DFT results

crystal	symmetry	functional	remark	formation energy [eV/atom]
C2Ge3Pb3	Cm, no. 8	MS0	doubtful: it includes the strain energy of another functional's geometry	0.76
ClHSZr	R3m, no. 160	rVV10	-	-1.46
Be2CdTe4Zn	Pm, no. 6	vdW-DF-cx	doubtful: it includes the strain energy of another functional's geometry	-0.34
Cu2InPd	P4/mmm, no. 123	DFT (r2SCAN)	-	-0.21
NaH2I	P21/m	SCAN+rVV10	-	-0.79
Hf2VS2Se3Te	Cm	r2SCAN+D3(BJ)	-	-1.15
AgFeSb	P4/nmm, no. 129	hybrid DFT (HSE06)	-	0.02
Co3Cr2FeTa6	Immm, no. 71	hybrid DFT (HSE06)	-	-0.04
AgCuIn2S2Te2	C2, no. 5	DFT (r2SCAN)	-	-0.46
Al5Bi2AsSe3	Pmm2	PBEsol+D3(BJ)	-	-0.27
K2Li2MgTe4Zn	Cm, no. 8	vdW-DF-C09	-	-0.94
CuPdRhSc	Pmmm, no. 47	DFT (r2SCAN)	-	-0.68
BeHg2Te3	P3m1	rev-vdW-DF2	-	-0.09
C2MoN2Nb3	P3m1, no. 156	DFT (PBEsol)	-	-0.74
Cu6Ge2S	P-62m, no. 189	DFT (PBEsol)	-	0.08
Fe4PdZr	F-43m, no. 216	DFT (r2SCAN)	-	-0.17
Se6Sn2Te	P-31m, no. 162	PBEsol+D3(BJ)	-	-0.26
HfMnAu4	P4/mmm	DFT (PBEsol)	-	-0.32
Ag2BiGaSe4	I-4, no. 82	DFT (PBEsol)	-	-0.25
CaInMgZn3	I4/mmm, no. 139	DFT (r2SCAN)	-	-0.11
InMgSc2	Fm-3m, no. 225	PET-OMAD-S (machine-learned potential)	-	-0.32
PPd2	Fm-3m, no. 225	DFT (PBEsol)	-	-0.47
Sc4As3N	Pm-3m	hybrid DFT (HSE06)	doubtful: it includes the strain energy of another functional's geometry	-1.36
S7TeTi4	R3m, no. 160	DFT (PBEsol)	-	-1.27